PET-OMAD-S (machine-learned potential) predicts that Pb2GeTe3 in C2/m has a volume of 31 Å³/atom.
r2SCAN predicts that a (001) film of Ni2AuCu8 (about 11 Å thick (on the ordered crystal's own axes)) has a work function of 4.4 eV.
r2SCAN predicts that a hafnium-on-lanthanum substitution (Hf_{La}) (site 3 of 5) in La-In-Ga compound La12In3Ga in No. 123 (site fraction 1/24) has a lattice constant a of 4.987 Å, a lattice constant c of 20.24 Å, a mean distance from the doped site to its 12 nearest neighbours of 3.436 Å and a change in volume per atom of -1.684 %.
PBEsol gives the titanium manganese telluride TiMnTe8 in No. 89 (remark: doubtful) a mean distance to the nearest neighbour of 2.798 Å, a lattice constant c of 6.850 Å and a mean distance from Mn to its 8 nearest neighbours of 2.793 Å.
r2SCAN+SOC predicts that the (010) surface of ZrTiTe3 in P21/m (7.6 Å film) (remark: doubtful: the gap is so narrow that the bands may be crossed or inverted) has a calculated band gap of 0.1 eV.
HSE06 gives TeO2 (tellurium dioxide) in No. 15 a calculated widest gap near the Fermi level of 3.757 eV and a calculated gap between filled and empty levels of 3.757 eV. Experimentally, TeO2 (amorphous) has an optical gap of 3.44 eV.
HSE12s+SOC predicts that the (1 0 1) surface of zirconium gold arsenide Zr4AuAs in No. 124 (film 4.2 angstroms in thickness) (remark: doubtful: it includes the strain energy of another functional's geometry) has a surface energy of 1.6 J/m2.
r2SCAN-L gives a cadmium-on-palladium substitution (Cd_{Pd}) (site 2 of 3) in Sr-Pd compound SrPd12 in No. 71 (site fraction 1/24) (remark: doubtful: it includes the strain energy of another functional's geometry) a substitution energy of -1.3 eV.
PBEsol gives Fe substituting for Ir in TaIrNiZn in I-4m2 (1 in 8) a density of states within about 0.4 eV of the Fermi level of 0.438 states/eV per atom.
r2SCAN+SOC predicts that a sheet of TiSn2TaS8 has a density of states within about 0.4 eV of the Fermi level of 0.219 states/eV per atom.
OFR2 predicts that neutral selenium on the sulfur site (Se_{S}) in PtTaSSe3 in No. 156 (pure-element reservoirs, 24-atom supercell) (remark: doubtful: it includes the strain energy of another functional's geometry) has a formation energy of 0.3 eV.
HSE06 predicts that the (1 0 0) surface of Y-Fe-Ga compound Y8FeGa2 in No. 12 (film 8.5 angstroms in thickness) (remark: doubtful: it includes the strain energy of another functional's geometry) has a surface energy of 1.2 J/m2.
SevenNet-0 (machine-learned potential) gives the neutral magnesium vacancy (V_{Mg}) (6-fold site) in Mg2Ge3O8 in No. 186 (pure-element reservoirs, 26-atom supercell) a formation energy of 8.8 eV.
r2SCAN predicts that Zr2Ag2In3Sn in Fmmm has a mean distance from Sn to its 12 nearest neighbours of 3.090 Å.
PBEsol gives the Ru-Co compound Ru3Co5 in No. 35 a density of states within about 0.4 eV of the Fermi level of 1.290 states/eV per atom, a spin polarisation near the Fermi level of 3.29 % and a largest spin moment on one atom of 1.147 μB.
r2SCAN+D3(BJ)-ATM gives the (11-20) surface of Ti4SnC2P in P-6m2 (6.3 Å film) a surface energy of 2.5 J/m2.
r2SCAN+D3(BJ) predicts that Hf2ZrSeS5 in No. 8 has a formation energy of -1.8 eV/atom.
r2SCAN predicts that SrCaNb2O6 in I-42m has a lattice constant a of 5.613 Å, a lattice constant c of 8.085 Å, a density of 5.338 g/cm³, a mean distance to the nearest neighbour of 2.132 Å and a shortest distance between two atoms of 2.021 Å.
r2SCAN gives a strontium-on-potassium substitution (Sr_{K}) in potassium gold sulfide KAuS3 in No. 15 (site fraction 1/6) a lattice constant a of 6.559 Å, a lattice constant b of 11.56 Å, a lattice constant c of 7.222 Å, a mean distance from the doped site to its 5 nearest neighbours of 3.027 Å and a change in volume per atom of -0.436 %.
PBEsol predicts that the (1 1 0) surface of Ti-Nb-Pd compound Ti2NbPd in No. 123 (film 4.5 angstroms in thickness) has a work function of 4.3 eV.
PET-OMAD-S+D3(BJ) (machine-learned potential) predicts that InAlSe3 in R3m has an elastic constant C44 of 15.24 GPa and a Poisson's ratio (Hill average) of 0.301.
r2SCAN predicts that HgCsFCl2(0 1 0) surface in No. 11 (film 11.2 angstroms in thickness) has an ionization potential of 6.5 eV.
r2SCAN predicts that the barium iridium nickel arsenide BaIrNiAs2 in No. 119 has a density of states within about 0.4 eV of the Fermi level of 0.802 states/eV per atom.
r2SCANh predicts that PdNiCs2C4N4Br2 in No. 139 has a magnetic moment of 0.1 μB/atom.